DFT results

CaY5Ag3 in Amm2, No. 38 by rMS-RPBEl (remark: doubtful: it includes the strain energy of another functional's geometry) => formation energy from the elements -0.18 eV/atom
RhMnSe4 in P-1, No. 2 by BEEF-vdW => density of electronic states g(E) within roughly 0.4 eV on either side of the Fermi level 0.489 states/eV per atom, spin polarisation in the vicinity of the Fermi level 4.43 %, maximum site-projected spin moment 2.964 μB
NaCuBrI in P3m1, No. 156, (11-20) slab, 4.3 Å slab by HSE => mean nearest-neighbor separation 2.529 angstrom, film thickness t from the outermost nuclear positions 2.526 angstrom, smallest interatomic separation 2.406 angstrom
NbMo3Se7Te in P1, No. 1 by rev-vdW-DF2 => density of electronic states g(E) within roughly 0.4 eV on either side of the Fermi level 0.372 states/eV per atom
BaRuV2O8 in P-3m1, No. 164, (10-10) slab, 9.5 Å slab by r²SCAN+D3(BJ)-ATM => theoretical bandgap 0.00 eV
EuOBr in P4/nmm by GGA-PBEsol => net magnetic moment μ 2.00 Bohr magnetons per atom
Pt2Al3 in P-3m1, No. 164, Ir_Al (11-fold site), 1 of 27 replaced by r²SCAN+rVV10 => density of electronic states g(E) within roughly 0.4 eV on either side of the Fermi level 0.242 states/eV per atom
Hf2TaNi in P4/mmm, No. 123, (110) slab, 13.2 Å slab by r²SCAN+rVV10 => surface energy σ 2.26 J/m^2
Co13Pt3 in P-6m2 by GGA-PBEsol => lattice parameter a 5.081 angstrom, lattice parameter c 8.166 angstrom
CoPt4Ni4 in I4/mmm, No. 139 by HSE => theoretical bandgap 0.00 eV
Hg4Zn3Te7 in Cm, Al substituting for Hg (site 4 of 4), 1 in 12 by HSE => theoretical largest E_g near the Fermi energy 0.457 eV, theoretical occupied-unoccupied gap 0.000 eV
Ir4PtAl5 in P4/mmm, No. 123 by PET-OMAD-S (machine-learned potential) (remark: doubtful: it relaxed to a cell whose proportions differ from the given one's by over 8%; without LO-TO splitting) => highest Γ-point phonon frequency 411 cm⁻¹